| Formula | Symmetry | Functional | Result |
|---|---|---|---|
| HfNbCSi | Pmn2<sub>1</sub>, no. 31 | PET-MAD-S 1.6 (machine-learned potential) | bulk modulus B<sub>0</sub> 162 GPa |
| Pb<sub>6</sub>Se<sub>5</sub>Te | C2/m, no. 12 | DFT (PBEsol) | calculated band gap 0.2 eV |
| Sr<sub>2</sub>ScSbO<sub>6</sub> | I4/m, no. 87 | DFT (PBEsol) | lowest ω<sub>opt</sub>(Γ) (< 0 if imaginary) -56.78 1/cm; average high-frequency dielectric constant 4.282; long-wavelength index of refraction (isotropic average) 2.069; refractive index difference n<sub>e</sub> − n<sub>o</sub> 0.026 |
| AuAlSe2 | P42/m | RS-DDH | calculated minimum direct energy gap 4.396 eV |